| Compound | System | Functional | Remark | out-of-plane IR intensity per cell [km/mol] |
|---|---|---|---|---|
| amorphous SiO2 with 4.1 OH per nm² | band of the Si-O stretch of OH bonded to Si (mixed with the symmetric Si-O stretch of OH bonded to Si; motion of the slab's own bonds; the 3rd highest in wavenumber of 3 such; one mode per cell) at the reacting site after the step O-H* + SiMe3Cl → O-SiMe3* + HCl, 1.5 nm² cell | PBEsol | not checked against measurements; one small patch, and a learned potential made the glass; the product may have lower forms | 12 |